{"compound": "HN(CH3)2 on the Al/Ni-terminated (110) surface of NiAl", "method": "optB88-vdW//rev-vdW-DF2", "remark": "the same calculation in rev-vdW-DF2 missed its lab check", "adsorption energy E_ads (negative = bound) [eV]": -1.16, "formation energy referenced to gas-phase CH4, NH3 and H2 [eV]": 0.72}
{"compound": "HfCl4 on aminated m-HfO2(001) (3.8 bridging NH2 and 3.8 bridging OH per nm²)", "system": "molecular adsorbate, areal density 0.95 nm⁻²", "method": "RPBE-D3//r2SCAN+rVV10", "remark": "not checked against measurements; the surface is metastable, as it has a lower form", "adsorption energy (negative if bound) [eV]": -1.81}